Simulation summary

Calculations on the aqueous oxidation of the Ge-Ge bond of Ge(GeH3)(OH)F-GeH3 (a cluster model of germanium) by peracetic acid (3 further explicit waters, etchant at 1 mol/L, multistep oxidation) with r2SCAN-D4/SMD//B3LYP-D4 (remark: this method missed its lab check; the change with temperature is unreliable; B3LYP-D4 and ωB97M-V disagree, so the saddle may be misplaced; ωB97M-V's barriers for Ge and SiGe are far above those from measured etch rates) yield a log10 of the Eyring rate per bond in s⁻¹ (80 °C, 1 mol/L of etchant) of 4.0.

Calculations on the aqueous oxidation of the Si-Si bond of SiH(OSiH3)2-SiH3 (a cluster model of silicon's native oxide) by peracetic acid with HF (3 further explicit waters, etchant at 1 mol/L, its parts already together, multistep oxidation) with r2SCAN-D4/SMD//B3LYP-D4 (remark: this method missed its lab check; the change with temperature is unreliable) yield a log10 of the Eyring rate per bond in s⁻¹ (80 °C, 1 mol/L of preassociated etchant) of 2.1.

Calculations on the aqueous cleavage of the Si-O bond of Si(CH2Cl)(CH3)2-OSiH3 (a cluster model of a silylated oxide or low-k film) by H3PO4 (3 further explicit waters, etchant at 1 mol/L, direct path with no adduct) with LC-ωPBE-D3(BJ)/SMD//B3LYP-D4 (remark: this method missed its lab check; the change with temperature is unreliable) yield a log10 of the Eyring rate per bond in s⁻¹ (80 °C, 1 mol/L of etchant) of -4.1 and a log10 of the Eyring rate per bond in s⁻¹ (160 °C, 1 mol/L of etchant) of -2.9.

With PBE0-D3(BJ)/SMD//B3LYP-D4, we obtain for the aqueous reaction between the NH2O⁻ anion and SiH3-H that breaks the Si–H bond (3 further explicit waters, etchant at 1 mol/L, associative path) (remark: this method missed its lab check; the change with temperature is unreliable) a log10 of the Eyring rate per bond in s⁻¹ (80 °C, 1 mol/L of etchant) of 2.2.

Calculations on the aqueous Ti(OH)3-OTi(OH)3 + H3PO4 reaction (Ti–O cleavage, TiO2 cluster model) (2 further explicit waters, etchant at 1 mol/L, a path on which the metal first binds the new group) with PBE0-D3(BJ)/SMD//B3LYP-D4 (remark: this method missed its lab check; the change with temperature is unreliable; B3LYP-D4 and ωB97M-V disagree, so the saddle may be misplaced; the metal has fewer neighbors than in many solids, so may react far more easily than its film; the metal may hold too few waters; ωB97M-V's barriers on metals are below measured ones; forms with a further bridge, which can be much lower, were left out) yield a log10 of the Eyring rate per bond in s⁻¹ (80 °C, 1 mol/L of etchant) of 4.7 and a log10 of the Eyring rate per bond in s⁻¹ (160 °C, 1 mol/L of etchant) of 6.3.

Calculations on hydrolytic Si–Br bond cleavage by aqueous acid (H3O⁺) in the Si(SiH3)3–Br cluster model of halogen-etched Si (6 further explicit waters, etchant at 1 mol/L, associative path) with LC-ωPBE-D3(BJ)/SMD//B3LYP-D4 (remark: this method missed its lab check; the change with temperature is unreliable; probably too high, as the hydronium must stay beside the bond) yield a log10 of the Eyring rate per bond in s⁻¹ (80 °C, 1 mol/L of etchant) of 5.3 and a log10 of the Eyring rate per bond in s⁻¹ (160 °C, 1 mol/L of etchant) of 4.7.

Calculations on neutral hydrolysis in water of the Zr–O bond in the Zr silicate cluster model Zr(OSiH3)2(OH)–OSiH3 (3 further explicit waters, in pure water, hydrolysis) with r2SCAN-D4/SMD//B3LYP-D4 (remark: this method missed its lab check; the change with temperature is unreliable; the metal has fewer neighbors than in many solids, so may react far more easily than its film; the metal may hold too few waters; ωB97M-V's barriers on metals are below measured ones; forms with a further bridge, which can be much lower, were left out) yield a log10 of the Eyring rate per bond in s⁻¹ (80 °C, in pure water) of 5.5 and a log10 of the Eyring rate per bond in s⁻¹ (160 °C, in pure water) of 6.8.

Calculations on the aqueous cleavage of the Si-O bond of SiF-O at a bridgehead of the cage Si(OSiH2O)3SiH (a cluster model of SiO2) by HF2⁻ (3 further explicit waters, etchant at 1 mol/L, associative path) with ωB97M-V/C-PCM//B3LYP-D4 (remark: this method missed its lab check; the change with temperature is unreliable) yield a log10 of the Eyring rate per bond in s⁻¹ (80 °C, 1 mol/L of etchant) of 4.0.

With PBE0-D3(BJ)/SMD//B3LYP-D4, we obtain for the splitting of the Si–N linkage of Si(OSiH3)3-NHSiH3 (a molecular model of silicon oxynitride) by H3PO4 acting with the H3O⁺ cation in aqueous media (3 further explicit waters, etchant at 1 mol/L, its parts already together, associative path) (remark: this method missed its lab check; the change with temperature is unreliable; ωB97M-V's Si-N barriers are far below those from measured etch rates) a log10 of the Eyring rate per bond in s⁻¹ (80 °C, 1 mol/L of preassociated etchant) of 4.6 and a log10 of the Eyring rate per bond in s⁻¹ (160 °C, 1 mol/L of preassociated etchant) of 4.1.

Calculations on the aqueous SiF3-N(CH3)2 + HF reaction (Si–N cleavage, SiCN cluster model) (3 further explicit waters, etchant at 1 mol/L, associative path) with PBE0-D3(BJ)/SMD//B3LYP-D4 (remark: this method missed its lab check; the change with temperature is unreliable; rough, as its top isn't a saddle; ωB97M-V's Si-N barriers are far below those from measured etch rates) yield a log10 of the Eyring rate per bond in s⁻¹ (80 °C, 1 mol/L of etchant) of 3.8.

With r2SCAN-D4/SMD//B3LYP-D4, we obtain for the aqueous cleavage of the Ge-O bond of GeH2(GeH3)-OH (a cluster model of germanium) by water (3 further explicit waters, in pure water, associative path) (remark: this method missed its lab check; the change with temperature is unreliable) a log10 of the Eyring rate per bond in s⁻¹ (80 °C, in pure water) of -1.7 and a log10 of the Eyring rate per bond in s⁻¹ (160 °C, in pure water) of -0.4.

With ωB97M-V/C-PCM//B3LYP-D4, we obtain for Si–H bond oxidation in SiH(OH)2-H by aqueous HO2⁻ (3 further explicit waters, etchant at 1 mol/L, multistep oxidation) (remark: this method missed its lab check; the change with temperature is unreliable; probably too high, as this functional overestimates saddles with a long O-O bond) a log10 of the Eyring rate per bond in s⁻¹ (80 °C, 1 mol/L of etchant) of 3.4.